Simulation summary

a shorted capacitor of tetragonal (P4mm) PbZr0.5Ti0.5O3 (001) between Cu(001) electrodes (16 cation planes thick, ending in (Zr,Ti)O2 below and PbO above, ordered alloy, fcc Cu strained to fit the film, single domain, polarized toward the top interface, planes counted from the interface that the polarization points away from) was studied in r²SCAN+rVV10 (remark: not checked against measurements), where its DOS at the Fermi level in cation layer 7 equals 3.2e-06 per eV per cation, its DOS at the Fermi level in cation layer 8 equals 2.4e-07 per eV per cation, its DOS at the Fermi level in cation layer 9 equals 1.6e-06 per eV per cation, its DOS at the Fermi level in cation layer 10 equals 2.4e-06 per eV per cation, its DOS at the Fermi level in cation layer 11 equals 3e-05 per eV per cation and its DOS at the Fermi level in cation layer 12 equals 0.00010 per eV per cation.

Within r²SCAN with HSE06 band edges, Mn on the Sc site in cubic Sc₂O₃ (site 8a, first shell 6 × O at 2.12 Å on average, in the dopant's best-case growth limit, with Mn at -2.97 eV and Sc at -7.13 eV versus their elemental reference phases) (remark: not checked against measurements) is found to have a formation energy in the +1 charge state with the Fermi level at the valence band maximum of -2.13 eV, a formation energy in the 0 charge state with the Fermi level at the valence band maximum of 0.53 eV, a formation energy in the -1 charge state with the Fermi level at the valence band maximum of 3.80 eV and a defect formation energy E^f for a mid-gap Fermi level of 0.53 eV.

near-interface Ga vacancy in a pseudomorphic Al₀.₂₅Ga₀.₇₅N/GaN(0001) heterostructure (6.1 Å deep in Al₀.₂₅Ga₀.₇₅N, from interface 2 (N-polar (0001̄) GaN against Al₀.₂₅Ga₀.₇₅N), 4-fold N coordinated) was studied in r2SCAN meta-GGA (remark: one site in one model; the defect moves or rebonds away from this site; includes a wider rearrangement of the stack; not converged with the cell's size; a broken-symmetry spin state; the same calculation in HSE06 missed its lab check), where its U_eff = E(q+1) + E(q−1) − 2E(q) at q = +2 equals -0.77 eV.

Within DD-PBE0 on HSE06 geometries, Si on C's site next to interstitial C in C [Fd-3m] (charge +1, spin 1/2, about Cs symmetry, nucleus: C with 3 C at 1.30 to 1.44 Å, part of the defect and with the most spin) is found to have an isotropic ¹³C hyperfine coupling constant of 141 MHz, an anisotropic ¹³C HFC A_aniso (A∥ = A_iso + 2A_aniso) of 68.2 MHz and a Voronoi spin population of the atom of 0.578 electrons.

Within RPBE//r²SCAN+rVV10, the reaction O(surface) + 1/2 S2(g) → S(surface) + 1/2 O2(g) on rearranged form of bare monoclinic ZrO2(001), after replacing 0.9 O per nm² by S (surface unit cell of 1.07 nm²) (remark: not checked against measurements) is found to have a mean reaction energy between zero coverage and this coverage of 1.52 eV.

An O atom (bonded to 1 In, 1 Ga and 1 Zn; 3.66 Å from the defect) at an O vacancy with one H 2.4 Å away (charge -1; as H on metal; the missing O was bonded to 2 Ga and 1 Zn; the metals nearest to the vacant site are Zn at 1.4 Å, Ga at 1.4 Å, Ga at 2.0 Å, Zn at 3.4 Å and Zn at 3.7 Å) in amorphous InGaZnO₄ quenched at 3 K/ps was studied in r2SCAN meta-GGA (remark: not checked against measurements; a learned potential made the glass; it may ionize in a larger cell; metals trap two of the electrons, and in HSE06 such forms are almost never as stable as charge +1; without the cell's charged background, about 0.2 eV higher per unit of positive charge; with the core hole its sign may differ), where its initial-state O 1s core-level shift (CLS) from the mean O binding energy in the defect-free film equals -0.43 eV and its initial-state O 1s core-level shift (CLS) from the same atom's binding energy in the pristine structure equals -0.15 eV.

Within r2SCAN meta-GGA, a complex of P on the N site and the F interstitial in GaN (charge +3, C1 symmetry, local vibrational mode: the 4th highest of 5, mainly a stretch of Ga-F, in a phonon gap) (remark: the structure may be metastable in r2SCAN) is found to have a mode kinetic energy fraction on the defect F of 0.61, a normalized kinetic energy distribution (KED) weight in the mode for a neighboring N atom 1.71 Å away from the defect's P of 0.12, a mode kinetic energy fraction on the defect P of 0.09, a kinetic energy distribution (KED) fraction for one gallium atom 1.93 Å from the defect's fluorine of 0.05 and an inclination to the c axis of the motion of the fluorine atom in the defect of 75 degrees.

Within r²SCAN ΔSCF on r²SCAN+rVV10 geometries, an O atom (bonded to N, and to Ru of the surface) of intact adsorbed Co(CO)3(NO) on bare Ru(0001) (coverage 0.99 per nm²) (remark: its lab check passed, but had no case like this; partly dissociated, with a bond stretched by over 18%) is found to have an O 1s binding energy (referenced to the Fermi level, calibrated to one measured line) of 530.56 eV.

The etch step CHF3(g) → CHF2 (on 1 Ge) + F (on 1 Si) (CHF3 breaking its C-F bond) on Si₀.₅Ge₀.₅(100)-p(2×2) buckled-dimer surface, no adsorbates (1.22 nm² supercell) was studied in RPBE//r²SCAN+rVV10 (remark: not checked against measurements; one random arrangement of the alloy), where its E_act (adsorbed reactants → TS) equals 0.87 eV, its energy of the transition state with respect to the infinitely separated reactants equals 1.02 eV, its reverse barrier height equals 2.54 eV and its largest energy rise from any state to a later one on the reaction profile (overall barrier) equals 1.02 eV.

Within HSE06 on r²SCAN geometries, an O atom (bonded to 1 In and 2 Ga; 3.06 Å from the defect) at an O vacancy (charge 0; the missing O was bonded to 3 Ga; nearest metals Ga at 1.9 Å, Ga at 2.2 Å, Ga at 2.4 Å, Ga at 2.6 Å and Ga at 3.9 Å) in non-crystalline In-Ga oxide of metal composition In:Ga = 1:5 (remark: such values missed their lab check; a learned potential made the glass; the sign means little, as η is near 1) is found to have a ¹⁷O quadrupole coupling constant (C_Q) of -5.00 MHz.

Within HSE06 hybrid DFT, oxygen vacancy (V_O) close to the interface between amorphous HfO₂ and amorphous SiO₂ (model 2) (1.2 Å into the amorphous SiO2 from interface 1, total charge 0, reaction: Si-Si + H2 → Si-H + H-Si) (remark: one path at one site in one model; an end point may not be fully relaxed; may include a change elsewhere in the stack; the path dips below its end; the products have a lower arrangement; not checked against measurements) is found to have a ΔEFS vs. neutral site + H₂(g) of 0.51 eV.

gaseous MoCl2(CO)2 (name: dicarbonyldichloromolybdenum) was studied in G0W0@ωB97X-D3(BJ)//ωB97X-D3(BJ) (remark: not checked against measurements), where its negative of the energy of occupied level 13 relative to vacuum, counted from the highest, degenerate levels grouped equals 19.5 eV, its negative of the energy of occupied level 14 relative to vacuum, counted from the highest, degenerate levels grouped equals 19.8 eV, its negative of the energy of occupied level 15 relative to vacuum, counted from the highest, degenerate levels grouped equals 24.5 eV, its negative of the energy of occupied level 16 relative to vacuum, counted from the highest, degenerate levels grouped equals 24.8 eV and its negative of the energy of occupied level 17 relative to vacuum, counted from the highest, degenerate levels grouped equals 35.4 eV.